Calculated properties

compound	symmetry	case	method	result
KAu(IO3)4	C2	-	r2SCAN	theoretical lowest direct energy gap with spin–orbit effects 2.75 eV
Mn3Sb2O4I4	Cmce	-	r2SCAN+U+rVV10	mean atomic volume 25 Å³/atom
SrRuO4	I4_1/a	-	r2SCAN	shear modulus 27.4 GPa; tensile modulus 73.2 GPa; Poisson's ratio 0.33; density ρ 4.80 g/cc; inverse volume compressibility 72.6 GPa; universal anisotropy factor AU 0.92
Ag2BrClF	C2/m	-	HSE06	theoretical band gap 0.0 eV
CoRuAsO6	P-31c	-	r2SCAN+U	mean atomic volume 10 Å³/atom
V2ZnAl	P4/mmm	-	r2SCAN	shortest V–V distance 2.64 Å; shortest Zn–Al bond length 2.64 Å
TlBaPuCl6	Cc	-	r2SCAN+U	mean atomic volume 30 Å³/atom
Ni8Sb	I4/mmm	-	r2SCAN	magnetisation μ0M 0.43 T; DOS spin polarization at EF -63 %
EuGaGe	P63/mmc	151Eu Mössbauer spectrum	r2SCAN	site-averaged isomer shift δIS (rel. to EuF3) -9.6 mm/s
Rb3PuCl6	P2_1/c	-	HSE06	theoretical minimum direct band gap 3.78 eV
MnSiO3	Pbcn	-	r2SCAN+U	m*_DOS (electrons) 0.46 m₀; effective density of states for electrons at T = 300 K 7.8e+18 per cm³; energy separation to the next conduction band of the same spin 1.16 eV; mh* 11 m₀; hole density-of-states effective mass 9.8 m₀; effective valence band density of states (300 K) 7.7e+20 per cm³
Sc5ZrIn2	Pbam	-	r2SCAN	number of electrons in occupied 3d states per Sc atom 1.8; occupied Sc 3d band center relative to the Fermi level -1.18 eV; number of electrons in occupied 4d states per Zr atom 3.1; occupied Zr 4d band center relative to the Fermi level -1.43 eV; number of electrons in occupied 5s states per In atom 1.2; occupied In 5s band center relative to the Fermi level -6.02 eV
MgRh3B	Amm2	-	r2SCAN	theoretical band gap 0.0 eV
C14H6Br4F4I2N6	P-1	-	r2SCAN+rVV10	mean Bader basin volume V_Bader of C 8.6 Å3; mean Bader basin volume V_Bader of H 4.2 Å3; mean Bader basin volume V_Bader of N 15.4 Å3; mean Bader basin volume V_Bader of I 42.1 Å3; mean Bader basin volume V_Bader of Br 34.7 Å3; mean Bader basin volume V_Bader of F 15.1 Å3
Cu2MgSbS4	I-42m	-	r2SCAN	bulk modulus 66 GPa
CaAu2Bi	Amm2	-	r2SCAN	mean Bader charge on calcium atoms 1.45 e; mean Bader charge on gold atoms -0.87 e; mean Bader charge on bismuth atoms 0.28 e